crystal	symmetry	theory	result
YMg2Sn2	#63	DFT (r2SCAN)	average Bader volume per Y atom 17.6 Å^3; average Bader volume per Mg atom 13.8 Å^3; average Bader volume per Sn atom 38.4 Å^3
Ba2InTaO6	#225	DFT (r2SCAN)	average Bader volume per Ba atom 22.0 Å^3; average Bader volume per In atom 11.1 Å^3; average Bader volume per Ta atom 8.8 Å^3; average Bader volume per O atom 13.2 Å^3
MnRhAs2	#164	DFT (r2SCAN)	average Bader volume per Mn atom 11.6 Å^3; average Bader volume per Rh atom 16.2 Å^3; average Bader volume per As atom 20.2 Å^3
Y3Ni4Si4	Immm	DFT (r2SCAN)	average Bader volume per Y atom 14.8 Å^3; average Bader volume per Ni atom 16.2 Å^3; average Bader volume per Si atom 18.1 Å^3
CaRuAsF	#129	DFT (r2SCAN)	average Bader volume per Ca atom 12.5 Å^3; average Bader volume per Ru atom 18.2 Å^3; average Bader volume per As atom 22.2 Å^3; average Bader volume per F atom 13.5 Å^3
Sr2CaCu4O8	#65	DFT (r2SCAN)	average Bader volume per Sr atom 16.3 Å^3; average Bader volume per Ca atom 10.9 Å^3; average Bader volume per Cu atom 10.8 Å^3; average Bader volume per O atom 12.7 Å^3
CaScIn2	P4/mmm	DFT (r2SCAN)	average Bader volume per Ca atom 15.2 Å^3; average Bader volume per Sc atom 13.7 Å^3; average Bader volume per In atom 35.6 Å^3
Y4Co3C5	#12	DFT (r2SCAN)	average Bader volume per Y atom 15.2 Å^3; average Bader volume per Co atom 16.8 Å^3; average Bader volume per C atom 13.2 Å^3
Pd5Zn2As	#55	DFT (r2SCAN)	average Bader volume per Pd atom 16.0 Å^3; average Bader volume per Zn atom 11.3 Å^3; average Bader volume per As atom 14.3 Å^3
Sr5Rh2	#15	DFT (r2SCAN)	average Bader volume per Sr atom 26.8 Å^3; average Bader volume per Rh atom 52.8 Å^3
Ru2ZrGa	#225	DFT (r2SCAN)	average Bader volume per Ru atom 18.2 Å^3; average Bader volume per Zr atom 12.1 Å^3; average Bader volume per Ga atom 12.8 Å^3
La2Ni4AuSi3	P-4m2	DFT (r2SCAN)	average Bader volume per La atom 19.9 Å^3; average Bader volume per Ni atom 14.4 Å^3; average Bader volume per Au atom 20.5 Å^3; average Bader volume per Si atom 16.4 Å^3
MnBPO	#26	DFT (r2SCAN)	average Bader volume per Mn atom 13.0 Å^3; average Bader volume per B atom 3.8 Å^3; average Bader volume per P atom 20.9 Å^3; average Bader volume per O atom 12.2 Å^3
La4AuO7	#12	DFT (r2SCAN)	average Bader volume per La atom 18.6 Å^3; average Bader volume per Au atom 19.7 Å^3; average Bader volume per O atom 13.8 Å^3
Ca2ZnAl2	#12	DFT (r2SCAN)	average Bader volume per Ca atom 15.7 Å^3; average Bader volume per Zn atom 28.0 Å^3; average Bader volume per Al atom 30.6 Å^3
BaAm(PO4)2	#15	DFT (r2SCAN)	average Bader volume per Ba atom 23.6 Å^3; average Bader volume per Am atom 15.1 Å^3; average Bader volume per P atom 2.7 Å^3; average Bader volume per O atom 13.9 Å^3
Sr2Zn4Sn3Bi	P-4m2	DFT (r2SCAN)	average Bader volume per Sr atom 21.2 Å^3; average Bader volume per Zn atom 19.9 Å^3; average Bader volume per Sn atom 32.3 Å^3; average Bader volume per Bi atom 33.3 Å^3
RbCuUSe3	#63	r²SCAN+rVV10	average Bader volume per Rb atom 27.3 Å^3; average Bader volume per Cu atom 14.6 Å^3; average Bader volume per U atom 20.4 Å^3; average Bader volume per Se atom 33.8 Å^3
Sr3Pt3Al	Cmcm	DFT (r2SCAN)	average Bader volume per Sr atom 19.9 Å^3; average Bader volume per Pt atom 33.3 Å^3; average Bader volume per Al atom 13.8 Å^3
ZrRhPdAl	#119	DFT (r2SCAN)	average Bader volume per Zr atom 12.7 Å^3; average Bader volume per Rh atom 21.4 Å^3; average Bader volume per Pd atom 19.9 Å^3; average Bader volume per Al atom 9.9 Å^3
RaPb2Se3	#71	r²SCAN+rVV10	average Bader volume per Ra atom 31.0 Å^3; average Bader volume per Pb atom 27.3 Å^3; average Bader volume per Se atom 36.2 Å^3
Li6CoBr6Cl2	R-3m	r²SCAN+U	average Bader volume per Li atom 3.8 Å^3; average Bader volume per Co atom 11.5 Å^3; average Bader volume per Br atom 35.1 Å^3; average Bader volume per Cl atom 32.6 Å^3
C9H13NO4	#9	r²SCAN+rVV10	average Bader volume per C atom 9.4 Å^3; average Bader volume per H atom 4.8 Å^3; average Bader volume per O atom 16.4 Å^3; average Bader volume per N atom 13.2 Å^3
Er2Nb3Ge4	#62	DFT (r2SCAN)	average Bader volume per Er atom 15.7 Å^3; average Bader volume per Nb atom 16.4 Å^3; average Bader volume per Ge atom 21.6 Å^3
Sr2Pd3AuBi4	#115	r²SCAN+rVV10	average Bader volume per Sr atom 20.8 Å^3; average Bader volume per Pd atom 24.2 Å^3; average Bader volume per Au atom 26.5 Å^3; average Bader volume per Bi atom 29.0 Å^3
K7PbBi2B15O30	#155	DFT (r2SCAN)	average Bader volume per K atom 21.0 Å^3; average Bader volume per Pb atom 24.4 Å^3; average Bader volume per Bi atom 18.6 Å^3; average Bader volume per B atom 1.7 Å^3; average Bader volume per O atom 17.5 Å^3
AgMg(SO4)2	C2/m	DFT (r2SCAN)	average Bader volume per Ag atom 15.9 Å^3; average Bader volume per Mg atom 4.7 Å^3; average Bader volume per S atom 3.5 Å^3; average Bader volume per O atom 14.8 Å^3
Ni2Ge	P21/m	DFT (r2SCAN)	average Bader volume per Ni atom 11.2 Å^3; average Bader volume per Ge atom 13.5 Å^3
Ag2SnF8	#12	DFT (r2SCAN)	average Bader volume per Ag atom 15.3 Å^3; average Bader volume per Sn atom 9.3 Å^3; average Bader volume per F atom 14.3 Å^3
Ba3Au8Ga3	#12	DFT (r2SCAN)	average Bader volume per Ba atom 24.8 Å^3; average Bader volume per Au atom 25.8 Å^3; average Bader volume per Ga atom 16.5 Å^3
CuAsO3	R-3	DFT (r2SCAN)	average Bader volume per Cu atom 11.8 Å^3; average Bader volume per As atom 6.4 Å^3; average Bader volume per O atom 11.5 Å^3
C20H12Cd3N14S6	#2	r²SCAN+rVV10	average Bader volume per Cd atom 15.6 Å^3; average Bader volume per C atom 10.1 Å^3; average Bader volume per N atom 16.0 Å^3; average Bader volume per H atom 6.1 Å^3; average Bader volume per S atom 29.8 Å^3